When the Ge4Ti3Zr2 (0 1 0) surface (P2_1/c) (6.9 Å film) is calculated with HSE06 (remark: doubtful: it includes the strain energy of another functional's geometry), the surface energy is 2.23 J/m2.

When the Rh3Ti2 (0 0 1) surface (I4/mmm) (14.9 Å film) is calculated with HSE06 (remark: doubtful: it includes the strain energy of another functional's geometry), the surface energy is 1.65 J/m2.

When Re4ScU (P6_3mc) is calculated with PBEsol, the volume is 17.4 Å³/atom.

When the Ca3PdZn8 (1 0 0) surface (C2/m) (13.1 Å film) is calculated with r2SCAN+D3(BJ)-ATM, the density of states within about 0.2 eV of the Fermi level is 0.399 states/eV per atom.

We ran HSE06 on As2La (P2_1/c) and found that its theoretical smallest direct gap is 1.241 eV.

We ran r2SCAN on the GeNiZr (11-20) surface (P6_3mc) (6.1 Å film) and found that its theoretical band gap is 0.00 eV.

We ran HSE06 on AuPd2Pt (C2/m) and found that its density of states within about 0.4 eV of the Fermi level is 0.847 states/eV per atom.

When Ag5AuHgInMg4 (P2/m) is calculated with r2SCAN, the energy of formation is -0.20 eV/atom.

We ran MS-B86bl on PdSe4Sn (P2_1/c) and found that its density of states within about 0.4 eV of the Fermi level is 0.412 states/eV per atom.

We ran r2SCAN on the (10-10) surface of ZrTiMn4 (P-3m1) (12.4 Å film) (remark: doubtful: it includes the strain energy of another functional's geometry) and found that its surface energy is 2.62 J/m2.

When the (10-10) surface of Rb2LiRhBr6 (P-3m1) (18.9 Å film) is calculated with TM, the ionization energy is 5.28 eV.

When a neutral missing Ag atom in AgPd3Zn (C2/m) (30-atom cell, from the pure elements) is calculated with SevenNet-l3i5 (machine-learned potential), the defect formation energy is 1.38 eV.

When Ge on the Si site (site 3 of 3) in PdPtSi (Pm) (1 in 12) is calculated with HSE06, the density of states within about 0.4 eV of the Fermi level is 0.162 states/eV per atom.

We ran SevenNet-l3i5+D3(BJ) (machine-learned potential) on Mg4NiO5 (C2/m) and found that its lowest optical phonon at the zone centre (negative if imaginary) is 194.3 cm⁻¹.

We ran PBEsol+D3 on the (11-20) surface of InBP2 (P3m1) (5.4 Å film) (remark: doubtful: it includes the strain energy of another functional's geometry) and found that its surface energy is 0.47 J/m2.

When the La3Mn2N5 (1 0 0) surface (Immm) (3.6 Å film) is calculated with r2SCAN (remark: not the ground state), the ionization energy is 1.76 eV.

We ran HSE06 on BaSeSr3Te3 (Amm2) and found that its hole mass (harmonic mean over directions) is 0.394 m_e and its energy of mixing from Ba4SeTe3 and Sr4SeTe3 in the Cmmm structure is 5.332 meV/atom.

When Hg on the In site (site 2 of 3) in In3N7Sc3Y (Cm) (1 in 9) is calculated with r2SCAN+D3(BJ), the substitution energy is 3.46 eV.

We ran r2SCAN+SOC on Hf2N4NbZr (I-4m2) (remark: doubtful: it includes the strain energy of another functional's geometry) and found that its energy of formation is -1.71 eV/atom.

When Zn substituting for In in Pd3In (Pmmn) (1 in 8) is calculated with HISS, the density of states within about 0.4 eV of the Fermi level is 0.252 states/eV per atom.

We ran optB88-vdW on the BaPPd (11-20) surface (P-6m2) (6.2 Å film) (remark: doubtful: it includes the strain energy of another functional's geometry) and found that its surface energy is 0.94 J/m2.

When a neutral Ni antisite on the Mg site in HfMgNi4 (F-43m) (24-atom cell, from the pure elements) is calculated with HSE06 (remark: doubtful: it includes the strain energy of another functional's geometry), the defect formation energy is 0.03 eV.

We ran HSE06 on RuInO4 (P2/c) (remark: not the ground state) and found that its largest spin moment on one atom is 1.717 μB.

We ran PBEsol on GaGeSb (R-3m) and found that its elastic constant C33 is 116.0 GPa, its elastic constant C44 is 26.77 GPa, its Poisson's ratio (Hill average) is 0.267, its Vickers hardness (empirical estimate) is 4.543 GPa, its longitudinal speed of sound in a polycrystal is 4.158 km/s and its transverse speed of sound in a polycrystal is 2.343 km/s.

We ran LDA on the (100) surface of NiTi (P21/m) (5.6 Å film) and found that its density of states within about 0.2 eV of the Fermi level is 1.204 states/eV per atom.

We ran r2SCAN on a neutral missing Sn atom in PbSSe2Sn2 (I4/mmm) (30-atom cell) (remark: doubtful: the cells may differ in a second way, such as a distortion that only some of them made, so their differences needn't come from the stated change) and found that its largest shift of a host atom is 0.212 Å.

We ran HSE06 on Hf2NiSi2 (P4/mbm) and found that its bulk modulus is 168 GPa.

When Sb on the Ge site in Ge2HfO8Si (C2/m) (1 in 4) is calculated with optB86b-vdW (remark: doubtful: it includes the strain energy of another functional's geometry), the substitution energy is 2.46 eV.

We ran PBEsol on the Sn4Sr (1 1 0) surface (Cmcm) (9.1 Å film) and found that its surface energy is 0.55 J/m2.

We ran BEEF-vdW on NiZn13 (C2/m) and found that its theoretical band gap is 0.00 eV.

We ran r2SCAN on Co substituting for Rh in BiRhF6 (R-3) (1 in 4) and found that its lattice constant a is 5.241 Å, its lattice constant c is 14.82 Å, its mean distance from the doped site to its 6 nearest neighbours is 1.939 Å and its change in volume per atom is -0.482 %.

We ran r2SCAN on a neutral missing N atom (site 1 of 4) in Al2B5N7 (Cm) (70-atom cell) and found that its net spin moment of the cell is 1 μB and its largest spin moment on one atom is 0.125 μB.